[RPBE//rev-vdW-DF2] CH3CH2I* → C2H5* + I* on Ru(0001) with 0.6 p-cymene molecules per nm² preadsorbed, 1.59 nm² cell, cymene: p-cymene (remark: the clean surface's cell may differ in width): change in transition-state energy from the clean surface, with both energies relative to the gas = 0.60 eV
[binary-encounter-Bethe (BEB) theory on Hartree-Fock orbitals with an ωB97M-V threshold] gaseous CoCp(CO)(NMe3), name: carbonyl(cyclopentadienyl)(trimethylamine)cobalt (remark: not checked against measurements; a ground state's spin is unsure): total ionization cross section at an incident electron energy of 8 eV = 0.416 Å², total ionization cross section at an incident electron energy of 10 eV = 1.31 Å², total ionization cross section at an incident electron energy of 12 eV = 2.29 Å², total ionization cross section at an incident electron energy of 15 eV = 3.92 Å², total ionization cross section at an incident electron energy of 20 eV = 8.43 Å², total ionization cross section at an incident electron energy of 30 eV = 16.2 Å²
[HSE06 ΔSCF on r2SCAN geometries] amorphous 1:2:1 indium-gallium-zinc oxide, Zn atom (with a share of the trapped electrons; neighbours O at 1.94, 2.09 and 2.33 Å; nearest metal Ga at 2.49 Å; 1.63 Å from the defect) at an O vacancy (charge 0; the missing O was bonded to 2 Ga and 1 Zn; nearest metals Zn at 1.6 Å, Ga at 1.7 Å, Ga at 2.3 Å, Ga at 2.8 Å and Zn at 3.7 Å) (remark: not checked against measurements; a learned potential made the glass): Zn 2p XPS binding energy shift vs. the mean over Zn atoms in the defect-free film = -0.18 eV
[PBEsol ΔSCF on r2SCAN+rVV10 geometries] pristine Si0.5Ge0.5(100) with buckled dimers in a p(2×2) arrangement, B atom (in BCl2; bonded to 2 Cl, and to Ge of the surface) of reacted BCl3 (split into BCl2 (on Ge) and Cl (on Si)), adsorbate coverage of 0.82 per nm² (remark: not checked against measurements; one random arrangement of the alloy; other products may be lower; less sure, as electrons probably drifted into a level that the hole pulls down): B 1s XPS peak shift in binding energy, referenced to B with 3 bonded Cl neighbours in BCl3 vapour = -3.70 eV